rev-vdW-DF2 predicts that SiH$_{2}$I$_{2}$ adsorbate on RhSi(011) in the MnP structure type (axis setting b < a < c), Si-terminated and precovered with 12.6 Si atoms per nm² (periodic surface cell of 1.58 square nanometres) (remark: the search may have missed a lower arrangement of the layer) has a longest iodine-silicon bond length in the adsorbate of 2.48 angstrom and an internal Si-H bond length of the adsorbate of 1.49 angstrom.
harmonic transition-state theory on r²SCAN+rVV10//rev-vdW-DF2 predicts that the elementary step HCN* → CN* + H* on CN-precovered Ir(111) (6.8 CN/nm²) (periodic surface cell of 1.03 square nanometres) (remark: the same calculation in rev-vdW-DF2 missed its lab check on clean surfaces' barriers; the layer rearranges into a higher form than its reference, and a lower one may exist; the barrier may be too high, as the path starts above the reactants' lowest state; the search may have missed a lower arrangement of the layer) has a base-10 logarithm of the per-site reverse rate constant in s⁻¹ at 300 °C and unit coverages of 7.4.
r²SCAN predicts that an O atom (bonded to 4 In; 3.76 Å from the defect) at interstitial H (charge +1; as a hydroxyl; nearest metals Zn at 2.5 Å, In at 2.6 Å, In at 2.7 Å, In at 2.9 Å and In at 3.1 Å) in amorphous In-Zn-O with In:Zn = 5:1 (remark: such values missed their lab check; a learned potential made the glass) has a ¹⁷O quadrupolar coupling constant C_Q of -2.18 MHz and a quadrupole asymmetry parameter η of 0.86.
r²SCAN+rVV10 gives the band of the rock of SH2 bonded to Zn (mixed with the wag of SH2 bonded to Zn; 2 modes per cell) at the reacting site after the step S-H* + SiMe3(NMe2) → S-SiMe3* + HNMe2 on cubic (zinc-blende) ZnS(110) with H$_{2}$S adsorbed two-thirds molecularly and one-third dissociatively as SH and H, at one molecule per surface Zn site (slab model with a cell area of 1.2 nm²) (remark: the product may have lower forms) a lowest harmonic frequency in the band of 612 cm⁻¹ and a harmonic vibrational frequency of the band's highest mode of 640 cm⁻¹.